Computed values

[WC] Cu2CaSi2N in I4/mmm, tetragonal: average DOS within approximately ±0.2 eV of the Fermi level = 0.271 states/eV per atom
[PBEsol] Sn5C4Ge in I-4m2: average DOS within approximately ±0.2 eV of the Fermi level = 0.179 states/eV per atom
[LDA] GaCa3N in Pm-3m, cubic: average DOS within approximately ±0.2 eV of the Fermi level = 0.769 states/eV per atom, Hill shear modulus = 39.53 GPa, VRH Young's modulus = 95.91 GPa, elastic stiffness c11 = 106.0 GPa, elastic stiffness c12 = 30.62 GPa, elastic stiffness c44 = 40.80 GPa
[r²SCAN] WMo2Mn in F-43m: average DOS within approximately ±0.2 eV of the Fermi level = 0.867 states/eV per atom, average Fermi velocity = 3.326 10⁵ m/s
[LDA (VWN)] Ti2YN3 in I4/mmm, tetragonal: average DOS within approximately ±0.2 eV of the Fermi level = 0.419 states/eV per atom
[rVV10] Nb3S2 in I4/mmm, tetragonal: average DOS within approximately ±0.2 eV of the Fermi level = 0.482 states/eV per atom, Hill shear modulus = 51.16 GPa, VRH Young's modulus = 125.2 GPa, elastic stiffness c11 = 295.4 GPa, elastic stiffness c12 = 96.20 GPa, elastic stiffness c13 = 21.40 GPa
[r²SCAN] SnGe4C in I-4m2, tetragonal: average DOS within approximately ±0.2 eV of the Fermi level = 0.170 states/eV per atom
[LDA] HfIrCu4 in F-43m: average DOS within approximately ±0.2 eV of the Fermi level = 0.700 states/eV per atom
[revTPSS] Mo2NbTi in Pm, monoclinic: average DOS within approximately ±0.2 eV of the Fermi level = 1.043 states/eV per atom, average Fermi velocity = 3.991 10⁵ m/s
[AM05] LaO2 in I41/amd: average DOS within approximately ±0.2 eV of the Fermi level = 1.577 states/eV per atom
[optB86b-vdW] Si3C in C2/m, monoclinic, under biaxial strain of +1.5% in the (001) plane: average DOS within approximately ±0.2 eV of the Fermi level = 0.268 states/eV per atom
[N12] Ti3NbC2 in Pm, monoclinic: average DOS within approximately ±0.2 eV of the Fermi level = 0.691 states/eV per atom
[r²SCAN] ordered Hf0.5Ti0.5Fe2 in F-43m, cubic (remark: doubtful): average DOS within approximately ±0.2 eV of the Fermi level = 0.558 states/eV per atom, DOS spin polarization near E_F = -2.92 %, largest on-site spin moment = 2.495 Bohr magnetons
[PBEsol] ordered Ba0.5Ca0.5MgIn in P-3m1, trigonal: average DOS within approximately ±0.2 eV of the Fermi level = 0.617 states/eV per atom, Hill shear modulus = 22.31 GPa, VRH Young's modulus = 54.32 GPa, elastic stiffness c11 = 78.01 GPa, elastic stiffness c12 = 20.70 GPa, elastic stiffness c13 = 13.69 GPa
[HSEsol+SOC] Pt3Cd in Cmmm, on the lattice of Pt3In: average DOS within approximately ±0.2 eV of the Fermi level = 0.599 states/eV per atom, average Fermi velocity = 4.767 10⁵ m/s
[r2SCAN+rVV10] RuCo3GeSi3 in R3, rhombohedral: average DOS within approximately ±0.2 eV of the Fermi level = 0.370 states/eV per atom, DOS spin polarization near E_F = -50.63 %, largest on-site spin moment = 0.467 Bohr magnetons